Calculated properties

zincblende Si0.5Ge0.5, Nb_Si, an ordered alloy, charge 0, spin 1/2, about D2d symmetry, nucleus: Ge with 3 Si at 2.39 to 2.40 Å and 1 Nb at 2.54 Å, 2.54 Å from the atom with the most spin, mean of 4 alike | PBEsol on HSE06 geometries (remark: the isotropic part lacks core polarization) | isotropic ⁷³Ge hyperfine coupling a 12.0 MHz | axial ⁷³Ge hyperfine coupling b (A∥ = a + 2b) 0.50 MHz
alpha-germanium, In_Ge–S_Ge pair, at the measured lattice, charge 0, spin 1/2, about C3v symmetry, nucleus: Ge with 4 Ge at 2.45 to 2.46 Å, 3.92 Å from the atom with the most spin, mean of 6 alike | PBEsol on HSE06 geometries (remark: the cell is far too small for this state; sensitive to the k-mesh; rough, as it's sensitive to the k-mesh; the isotropic part lacks core polarization) | isotropic ⁷³Ge hyperfine coupling a -18.1 MHz | axial ⁷³Ge hyperfine coupling b (A∥ = a + 2b) -0.38 MHz
tetragonal germania, N_O–N_O pair, charge 0, spin 1, about C2h symmetry, nucleus: Ge with 5 O at 1.86 to 1.92 Å and 1 N at 1.91 Å, 1.91 Å from the atom with the most spin, mean of 4 alike | hybrid DFT (HSE06) (remark: the isotropic part lacks core polarization) | isotropic ⁷³Ge hyperfine coupling a 9.69 MHz | axial ⁷³Ge hyperfine coupling b (A∥ = a + 2b) 0.24 MHz